Calculated properties

Within PBE0-D3(BJ)//ωB97X-D3(BJ), dissociative attachment of an electron to an isolated Pd(OH) molecule yielding OH⁻ and atomic Pd (remark: not checked against measurements) is found to have a thermochemical threshold energy at 0 K of 0.73 eV.
W3NiB3 in Cmcm (r2SCAN-relaxed structure, a < b < c) was studied in HSE06 hybrid DFT, where its ballistic conductance per area (across the (111) plane) equals 0.477 ×10¹⁵ S/m².
A Ga atom (neighbours O at 1.88, 1.91 and 1.96 Å; nearest metal Zn at 2.94 Å; 1.93 Å from the defect) with the most spin in its sphere at an O vacancy (charge +1; the missing O was bonded to 1 In, 1 Ga and 1 Zn; nearest metals Ga at 1.9 Å, Zn at 2.0 Å, In at 2.9 Å, Ga at 3.1 Å and Ga at 3.2 Å) in In-Ga-Zn oxide (amorphous, 1:2:1 metal atomic ratio) was studied in LAK on r²SCAN geometries (remark: not checked against measurements; a learned potential made the glass; the isotropic part lacks core polarization; this form is never the stable one in HSE06), where its isotropic ⁶⁹Ga hyperfine coupling equals 2359 MHz, its principal ⁶⁹Ga hyperfine value (smallest in size) equals 2288 MHz, its principal ⁶⁹Ga hyperfine value (middle in size) equals 2288 MHz and its principal ⁶⁹Ga hyperfine value (largest in size) equals 2501 MHz.
Within r2SCAN meta-GGA, an O atom (bonded to 3 In and 1 Ga; 3.00 Å from the defect) at interstitial H (charge -1; as a hydroxyl; nearest metals Ga at 2.3 Å, In at 2.6 Å, Ga at 2.7 Å, In at 3.0 Å and Ga at 3.5 Å) in amorphous indium-gallium oxide (2:1 In:Ga) (remark: not checked against measurements; a learned potential made the glass; it may ionize in a larger cell; metals trap two of the electrons, and in HSE06 such forms are almost never as stable as charge +1; includes a lasting rearrangement of the glass; without the cell's charged background, about 0.2 eV higher per unit of positive charge; with the core hole its sign may differ) is found to have an initial-state O 1s binding-energy shift (relative to its element's mean in the defect-free film) of 0.88 eV and an initial-state O 1s binding-energy shift (relative to the same atom without the defect) of 0.25 eV.
a pair of neutral Ca and Ti atoms in vacuum (spin treatment: unrestricted, state: lowest found) was studied in scalar-relativistic ωB97M-V (remark: unlike r2SCAN's), where its net number of unpaired spins (0.9 Å apart) equals 2 and its net number of unpaired spins (1.8 Å apart) equals 0.00.
the gas-phase protolysis SiH2Cl2 + HCOOH → SiHCl2OCHO + H2 was studied in r²SCAN-D4//ωB97X-D3(BJ) (remark: the same calculation in ωB97M-V missed its lab check on activation energies), where its activation enthalpy at 298 K (from separated reactants, singlet path) equals 67.6 kJ/mol.
An In atom (with a share of the trapped electrons; neighbours O at 2.09, 2.31, 2.34, 2.48 and 2.59 Å; nearest metal In at 3.18 Å; 1.75 Å from the defect) at an O vacancy (charge 0; the missing O was bonded to 2 In and 1 Ga; nearest metals In at 1.6 Å, In at 1.8 Å, In at 2.7 Å, Ga at 2.8 Å and Ga at 3.4 Å) in In-Ga-Zn oxide (amorphous, 2:1:1 metal atomic ratio) was studied in HSE06 on r²SCAN geometries (remark: such values missed their lab check, which had only other elements; a learned potential made the glass), where its quadrupole coupling C_Q of ¹¹⁵In equals -393 MHz and its field-gradient asymmetry η equals 0.45.
Within HSE06-D3//r²SCAN+rVV10, acetylacetone (enol) adsorbed on Ge(100)-(2×1), with one Cl on each dimer atom (adsorbed without dissociation, 0.78/nm²) (remark: not checked against measurements) is found to have an adsorption energy (negative if bound) of -0.40 eV.
Within r²SCAN+rVV10, one H2 molecule in amorphous sp²-bonded BN (at one cell's bottleneck, in a ring of 8 B and 8 N atoms, centred 2.03 Å from the nearest atom of the undisturbed glass, closest contact H to B 2.16 Å) (remark: not checked against measurements; the glass is a bond-switching model; for the intact gas, which may also react with the glass) is found to have a barrier to permeation (highest point of the easiest path through the glass, relative to the free gas) of 0.50 eV, a barrier to diffusion (highest point of the easiest path through the glass, relative to the lowest site) of 0.63 eV and a zero-point correction to the barrier to permeation of 0.13 eV.
C_i migration in Ni (nickel) in Fm-3m (FM) was studied in RPBE (remark: this method missed its lab check on diffusivities), where its migration barrier for diffusion in three dimensions (without zero-point energy) equals 1.61 eV and its migration barrier for diffusion in three dimensions (with zero-point energy) equals 1.57 eV.
Within B2GP-PLYP-D3(BJ)//ωB97X-D3(BJ), the gas-phase dissociative electron attachment e⁻ + GeH3(SiH3) → GeH2(SiH3)⁻ + H (remark: not checked against measurements) is found to have a thermochemical threshold energy at 0 K of 1.51 eV.
gaseous HfCl3(OtBu) (name: (tert-butoxo)trichlorohafnium) was studied in binary-encounter-Bethe (BEB) theory on Hartree-Fock orbitals with an ωB97M-V threshold (remark: not checked against measurements; Hartree-Fock's electronic state may differ from DFT's), where its total electron-impact ionization cross section at 12 eV equals 0.380 Å², its total electron-impact ionization cross section at 15 eV equals 2.31 Å², its total electron-impact ionization cross section at 20 eV equals 7.91 Å², its total electron-impact ionization cross section at 30 eV equals 15.8 Å², its total electron-impact ionization cross section at 50 eV equals 22.5 Å² and its total electron-impact ionization cross section at 70 eV equals 24.1 Å².
Within r²SCAN+rVV10, wurtzite ZnO with Li on 8.33% of the cation sites and In on 8.33% of the cation sites (stress-free, one quasi-random Zn40Li4In4O48 cell, uniform polarization reversal through the layered hexagonal structure) is found to have a volume per cation site (at the transition state) of 22.83 Å³, a c/a ratio (at the transition state) of 1.302 and a calculated band gap (at the transition state) of 1.0 eV.
a single layer of MoS2 in which 0.7 sulfur atoms per nm² have each been exchanged for 2 O (lateral cell area of 1.40 nm²) was studied in rev-vdW-DF2//r²SCAN+rVV10, where its shift of the vacuum level from the unmodified surface (against the potential deep in the slab) equals 0.34 eV.
a freestanding (010)-oriented ZrO2 thin film 6 cation layers thick, cut from the ferroelectric orthorhombic Pca2_1 phase (P ∥ c, 2 NH3(ads) per face, 27 Å² cell) was studied in HSE06 on r²SCAN+rVV10 geometries (remark: not checked against measurements; sensitive to the arrangement of H; the k-mesh can miss a band edge), where its ionisation energy (mean of both faces) equals 5.51 eV, its electron affinity (mean of both faces) equals 0.65 eV and its calculated band gap (counting any surface states) equals 4.9 eV.
The etch reaction MgO(s) + 2 Hacnac(g) → Mg(acnac)2(g) + H2O(g) (acnac = 4-iminopent-2-en-2-olate) of bulk MgO in Fm-3m was studied in HSE06-D3(BJ)//r²SCAN+rVV10 (remark: only r2SCAN+rVV10 has a lab check's verdict), where its overall reaction energy per atom removed equals 1.16 eV.
The reaction MoO2Cl2 → MoO2Cl2* (in which the surface's O-Si bond parts) at a full inhibitor layer of butanethiol (bound by BuSH → C4H9S* + H*; 0.7 per nm²) on dried amorphous SiO2, with strained, exposed Si and 1.4 free OH per nm² (1.45 nm² cell, gas at 10 Pa) was studied in transition-state theory on HSE06-D3(BJ)//r²SCAN+rVV10 (remark: not checked against measurements; an unconfirmed saddle; one patch of a glass that a learned potential made; the product can fall back, so it assumes a further step that takes 1 s; the slab has a lower form; with estimated vibrations), where its log10 of the net rate per site in s⁻¹, ignoring competing reactions (250 °C) equals 1.2, its log10 of the net rate per site in s⁻¹, ignoring competing reactions (400 °C) equals -2.2 and its log10 of the net rate per site in s⁻¹, ignoring competing reactions (550 °C) equals -4.3.
a pair of neutral H and Pt atoms in vacuum (lowest-lying state found, measured from the free-atom dissociation limit) was studied in scalar-relativistic Hartree-Fock (remark: not checked against measurements), where its interaction energy (0.3 Å apart) equals 518.7 eV, its interaction energy (0.35 Å apart) equals 357.4 eV and its interaction energy (0.4 Å apart) equals 253.1 eV.
the product complex of the gas-phase abstraction TiCl4 + SiH3 → TiCl3 + SiH3Cl (doublet) was studied in ωB97M-V//ωB97X-D3(BJ) (remark: not checked against measurements), where its enthalpy at 298 K relative to the separated reactants equals -158.6 kJ/mol.
the TS of the ligand exchange TiBr4(g) + Al(CH3)3(g) → Ti(CH3)Br3(g) + Al(CH3)2Br(g) (S = 0 pathway, step 1 of 2) was studied in ωB97X-D3(BJ), where its Ti-Br distance (bond that the reaction breaks) equals 2.37 Å, its Ti-Br Mayer bond order (bond that the reaction breaks) equals 1.00, its Al-C distance (bond that the reaction breaks) equals 1.98 Å, its Al-C Mayer bond order (bond that the reaction breaks) equals 0.96, its Ti-C distance (bond that the reaction forms) equals 3.11 Å and its Ti-C Mayer bond order (bond that the reaction forms) equals 0.12.
Within optB88-vdW on rev-vdW-DF2 geometries, an ordered monolayer of the carboxylic acid C3H6O2 (R-COOH → RCOO* + ½ H2, R = ethyl) on bare Co(0001) (5.44 molecules per nm², 2 per cell) (remark: this kind of calculation missed its lab check; such changes were mostly too negative; noisy by about 0.05 eV) is found to have a change in work function on coating of -1.54 eV.
TaFeP in Pnma (r2SCAN structure, axes b < a < c) was studied in PBEsol + Boltzmann transport with a constant mean free path (remark: the same calculation in r2SCAN missed its lab check), where its ordinary weak-field Hall coefficient at 295 K (negative if electron-like) (field along a) equals -4.46 ×10⁻¹⁰ m³/C, its ordinary weak-field Hall coefficient at 295 K (negative if electron-like) (field along b) equals 1.89 ×10⁻¹⁰ m³/C, its ordinary weak-field Hall coefficient at 295 K (negative if electron-like) (field along c) equals -8.43 ×10⁻¹⁰ m³/C and its ordinary weak-field Hall coefficient at 295 K (negative if electron-like) (averaged over directions) equals -3.67 ×10⁻¹⁰ m³/C.
Within r²SCAN ΔSCF on r²SCAN+rVV10 geometries, a surface Mo atom (bonded to 10 Mo, and to N and C of the adsorbate; 0.1 Å above the adsorbate-free surface's top heavy atom) beside intact adsorbed 1,2,4-triazole on bare Mo(110) (coverage 0.89 per nm²) (remark: its lab check passed, but had no case like this) is found to have a core-level Mo 3d5/2 binding energy (from the Fermi level, calibrated to one measured line) of 227.95 eV, a core-level Mo 3d5/2 binding-energy shift (relative to the substrate's own line) of 0.06 eV, an initial-state part of the Mo 3d5/2 shift (relative to the substrate's own line) of 0.18 eV and a final-state (screening) part of the Mo 3d5/2 shift (relative to the substrate's own line) of -0.12 eV.
the intermediate in the aqueous oxidation of the Si-Si bond of Si(SiH3)(CH3)(OH)-SiH3 (a cluster model of silicon with carbon) by HO2⁻ (3 further explicit waters, etchant at 1 mol/L, multistep oxidation; at this point: adduct) was studied in ωB97M-V/SMD//B3LYP-D4, where its Si-Si Wiberg bond order (bond to the leaving group) equals 0.85, its intrinsic atomic orbital charge on the central Si equals 1.08 e and its intrinsic atomic orbital charge on the leaving Si equals 0.25 e.